With r2SCAN+rVV10, we obtain for the reaction Mo(CO)6 → Mo(CO)5* + CO* at a full inhibitor layer of 1,2,4-triazole (bound by triazole → C2H3N3*; 2.6 per nm²) on clean (110) surface of molybdenum (1.54 nm² surface unit cell) (remark: not checked against measurements; other bonds change too; the inhibitors move aside, over an unknown barrier) a final-state energy with products adsorbed, relative to reactants at infinite separation of -2.25 eV.

Calculations on the reaction Si-H* + SiMe3(NMe2) → Si-NMe2* + SiHMe3 (SiMe3(NMe2) = (dimethylamino)trimethylsilane) on α-cristobalite SiO2(101) with 4.9 Si-H per nm² (1.63 nm² cell) with ωB97M-V//r2SCAN+rVV10 (remark: not checked against measurements) yield a final-state energy with products adsorbed, relative to reactants at infinite separation of -0.70 eV, a reaction energy between isolated reactants and isolated products of -0.32 eV and a byproduct desorption energy, E_des of 0.37 eV.

Calculations on the elementary step NH3* + * → NH2* + H* on Pt(111) with RPBE//rev-vdW-DF2 (remark: not checked against measurements) yield a Δ_rE for separately adsorbed species of 0.75 eV.

Calculations on the reaction cyclo[CH(SiCl)CHCHCHCH]* → cyclo[CH(Si)CHCHCHCH]* + Cl* on Mo/Si-terminated tetragonal MoSi2(110) with rev-vdW-DF2 (remark: not checked against measurements) yield a Δ_rE for separately adsorbed species of 0.22 eV.

Calculations on the reaction HfCp(NMe2)3 → C11H22HfN3* + H* (by C-H scission; HfCp(NMe2)3 = (cyclopentadienyl)tris(dimethylamido)hafnium) at a full inhibitor layer of benzotriazole (bound by benzotriazole → C6H5N3*; 2.0 per nm²) on clean (110) surface of tungsten (1.48 nm² surface unit cell) with optB88-vdW//r2SCAN+rVV10 (remark: not checked against measurements; a product has no bond to the surface, and might desorb) yield a final-state energy with products adsorbed, relative to reactants at infinite separation of -0.57 eV.

With RPBE//rev-vdW-DF2, we obtain for the reaction CH3C(CH)O* → CH3C(C)O* + H* on Ni(111) (remark: not checked against measurements) a Δ_rE for separately adsorbed species of 0.05 eV.

Calculations on the reaction Ru(tmm)(CO)3* → Ru(tmm)(CO)2* + CO* on Ru(10-15) (tmm: trimethylenemethane) with rev-vdW-DF2 (remark: this method puts whole depositions too far uphill) yield a Δ_rE for separately adsorbed species of -1.01 eV.

Calculations on the reaction Co(CO)(NO)* → Co(NO)* + CO* on Co/Si-terminated CoSi2(110) with RPBE//rev-vdW-DF2 (remark: this method puts whole depositions too far uphill) yield a Δ_rE for separately adsorbed species of -0.69 eV.

With RPBE//rev-vdW-DF2, we obtain for the elementary step CH3NC(CH3)NCH2* + * → CH3NC(CH3)NCH* + H* on RuAl(100) with Al termination (remark: not checked against measurements) a Δ_rE for separately adsorbed species of 1.12 eV.

With rev-vdW-DF2//r2SCAN+rVV10, we obtain for the reaction GeH2* → Ge* + H2(g) (elimination from an adsorbed fragment; the group's H leaves with one of its own H atoms) bridging neighbouring atoms of two dimers in one row (Si and Si) on otherwise bare Si(001)-(2×1) (surface cell area 2.36 nm²) (remark: not checked against measurements; a state with two lone dangling bonds may have a lower, spin-polarized form) a reaction energy ΔE_r to the isolated products of 0.40 eV and a pre-desorption reaction energy (to adsorbed products) of 0.99 eV.

Calculations on the elementary step SiHCl* + * → SiH* + Cl* on Ir(111) with RPBE//rev-vdW-DF2 (remark: not checked against measurements) yield a Δ_rE for separately adsorbed species of -0.06 eV.

Calculations on the decomposition of chemisorbed or physisorbed CH3NH to surface-bound CH3N and H on Si/Ti-terminated Ti5Si3(0001) with rev-vdW-DF2 (remark: not checked against measurements; the program warned about an electronic state) yield a Δ_rE for separately adsorbed species of -1.90 eV.

Calculations on the reaction NH3* + Cl* → NH2* + HCl* on the Al/Ni-terminated NiAl(110) surface with r2SCAN+rVV10//rev-vdW-DF2 (remark: not checked against measurements) yield a Δ_rE for separately adsorbed species of 1.47 eV.

With rev-vdW-DF2, we obtain for the decomposition of chemisorbed or physisorbed CH2NH2 to surface-bound CH2NH and H on Al/Co-terminated CoAl(110) (remark: not checked against measurements) a Δ_rE for separately adsorbed species of -0.80 eV.

Calculations on the reaction [C2H5O]* + Hf(NMe2)4 → NMe2* + [C2H5O]Hf(NMe2)3 (Hf(NMe2)4 = tetrakis(dimethylamido)hafnium) at a full inhibitor layer of ethanol (bound by EtOH + OH* → C2H5O* + H2O; 5.4 per nm²) on amorphous Al2O3 surface with an OH density of 7.2 nm⁻² (1.11 nm² surface unit cell) with r2SCAN+rVV10 (remark: not checked against measurements; in the adsorbed product the ligand only bridges to the surface; one patch of a glass that a learned potential made; the slab has a lower form) yield a final-state energy with products adsorbed, relative to reactants at infinite separation of -0.12 eV.

With r2SCAN+rVV10//rev-vdW-DF2, we obtain for the decomposition of chemisorbed or physisorbed SiH3CH2CHCH2 to surface-bound SiH2CH2CHCH2 and H on Ni/Si-terminated NiSi(111) (remark: not checked against measurements) a Δ_rE for separately adsorbed species of -1.14 eV.

With optB88-vdW//rev-vdW-DF2, we obtain for cleavage of hydrogen from surface-bound Si3H8, with SiH3SiH2SiH2 and H both staying adsorbed, on tetragonal WSi2(112) terminated by silicon (remark: not checked against measurements) a Δ_rE for separately adsorbed species of -1.23 eV.

Calculations on the reaction HfCl4 → HfCl3* + Cl* at a full inhibitor layer of acetic acid (bound by AcOH → C2H3O2* + H*; 3.2 per nm²) on bare C54-TiSi2(001) (1.57 nm² cell) with r2SCAN+rVV10 (remark: not checked against measurements; the slab has a lower form) yield a final-state energy with products adsorbed, relative to reactants at infinite separation of -1.44 eV.

With HSE06-D3(BJ)//r2SCAN+rVV10 with a ωB97M-V cluster correction, we obtain for the reaction H* + H* → H2(g) (recombinative desorption) at neighbouring atoms of two dimers in one row (Si-H and Sn-H) on H-covered Si(001)-2×1 (2.36 nm² cell) (remark: not checked against measurements) a reaction energy ΔE_r to the isolated products of 1.89 eV, a pre-desorption reaction energy (to adsorbed products) of 1.81 eV and an E_des (product) of 0.08 eV.

With optB88-vdW//r2SCAN+rVV10, we obtain for the reaction [C6H5N]H* + WF6 → [C6H5N]WF5* + HF at a full inhibitor layer of aniline (bound by aniline → C6H6N* + ½ H2; 4.5 per nm²), less one molecule per cell, on TiN(100) (clean surface) (1.78 nm² surface unit cell) (remark: not checked against measurements) a final-state energy with products adsorbed, relative to reactants at infinite separation of -1.53 eV and a reaction energy between isolated reactants and isolated products of -0.97 eV.

With rev-vdW-DF2, we obtain for the reaction Rh(cyclo[CH2CH2CHCHCH2CHCHCH])(EtCp)* → Rh(EtCp)* + cyclo[CH2CH2CHCHCH2CHCHCH]* on Rh(111) (remark: this method puts whole depositions too far uphill) a Δ_rE for separately adsorbed species of -0.22 eV.

Calculations on the reaction O-H* + Mo(NtBu)2(NMe2)2 → O-Mo(NtBu)(NHtBu)(NMe2)2* (Mo(NtBu)2(NMe2)2 = bis(tert-butylimido)bis(dimethylamido)molybdenum) on amorphous Ta2O5 with 4.7 OH per nm² (1.27 nm² cell) with optB88-vdW//r2SCAN+rVV10 (remark: not checked against measurements; one patch of a glass that a learned potential made; the slab has a lower form) yield a final-state energy with products adsorbed, relative to reactants at infinite separation of -2.09 eV.

With r2SCAN+rVV10, we obtain for the reaction MoCl5 → MoCl4* + Cl* at a full inhibitor layer of butanethiol (bound by BuSH + OH* → C4H9S* + H2O; 2.7 per nm²), less one molecule per cell, on amorphous TiO2 surface with an OH density of 4.1 nm⁻² (1.46 nm² surface unit cell) (remark: not checked against measurements; one patch of a glass that a learned potential made) a final-state energy with products adsorbed, relative to reactants at infinite separation of -1.54 eV.

Calculations on the reaction AlCl* + H* → Al* + HCl* on Cu(111) with rev-vdW-DF2 (remark: this method puts whole depositions too far uphill) yield a Δ_rE for separately adsorbed species of 1.99 eV.